Calculations on Mg6Ti2NbPb3 (C2/m) with HSE06 yield a formation energy per atom of 0.04 eV/atom. With GGA-PBEsol, we obtain for ordered PbS0.4Se0.6 (R-3m) a formation energy per atom of -0.55 eV/atom. Calculations on ordered Sc0.8Ga0.2N (C2/m) with LDA (remark: doubtful: it includes the strain energy of another functional's geometry) yield a formation energy per atom of -2.13 eV/atom. With LDA, we obtain for B2S2Te9 (C2) (remark: doubtful: it includes the strain energy of another functional's geometry) a formation energy per atom of 0.25 eV/atom.